Task: estimate the DFT (r2SCAN) result for tetragonal Ni2CuZn5 (space group I4/mmm, #139).
Answer: hyperbolic bandwidth 0.00 eV and interband ε2 averaged over 800–2500 nm 12

Task: estimate the r2SCAN+rVV10 shifted to the HSE06 gap result for Rb3Re2OBr10 (space group I4/mmm).
Answer: refractive index for 589 nm light polarised normal to the c axis 2.27 and RI at 589 nm (along c) 2.99

Task: estimate the r2SCAN+rVV10 result for Cs2PdI6 (space group I4/mmm).
Answer: formation energy from the elements -0.9 eV per atom

Q: What does r2SCAN+rVV10 give for monoclinic Fr2Ga2As2Se (space group C2/m, #12)?
A: The effective electron mass in the b direction is 0.13 m_0, the effective mass of conduction electrons along a direction inclined 14° to the reciprocal lattice vector a* is 0.46 m_0 and the conduction-band effective mass at 14° from the c axis is 2.2 m_0.